Simulation summary

r2SCAN molecular dynamics predicts that the recoil ejection of Cl from the surface of initially clean Al(100) with 0.8 Cl atoms added per nm² (kick along the outward normal to the Cl atom, which has 2 Cl-Al bonds to the surface and is outermost, 1.27 nm² cell at 0 K) (remark: this method missed its lab check on differences between elements' cohesive energies; the fragment may still share charge with the slab where its flight was stopped) has a threshold recoil energy of 3.88 eV and a threshold recoil energy / frozen-atom removal energy of 1.13.